Simulation summary

formula  space group  case  theory  ionization energy [eV]
Cd2TeS  R3m  (11-20) surface  r2SCAN+rVV10  5.53
monoclinic Ba₂BiSbO₆(112̄) slab  -  -  DFT (r2SCAN)  5.50
MgBeSe₂(110) slab  Pna2₁  -  r2SCAN+rVV10  6.63
germanium dioxide(110) slab  Pbcn  -  DFT (r2SCAN)  7.65
HfTaN3  Pnma  (101) surface  DFT (r2SCAN)  6.05
B₂TeO₆(001) slab  P1̄  -  r2SCAN+D4  8.62
CuPd(HCO₃)(NO₃)₃(100) slab  P2₁  -  r2SCAN+U+rVV10  6.86
Sc₄Zr₉S₂₄(001) slab  C2/m  -  r2SCAN+rVV10  6.23
Li₄Ca₂Cu₆As₄S₁₃(100) slab  I4̄2m  -  DFT (r2SCAN)  4.80
Cd₄SeS₃(010) slab  Pmn2₁  -  r2SCAN+rVV10  6.09
Ba5Bi2O2  P4/mmm  (112) surface  r2SCAN+rVV10  3.06
2H-YCuO2  P63/mmc  (10-10) surface  DFT (r2SCAN)  4.85
RbAgF4  I4/mcm  (100) surface  r2SCAN+rVV10  8.27
InGa₂AlO₆(100) slab  P2₁/m  -  DFT (r2SCAN)  6.79
RbAcSiO₄(210) slab  Pnma  -  DFT (r2SCAN)  5.64
Ba2Lu2Se5  Cmc21  (010) surface  DFT (r2SCAN)  5.33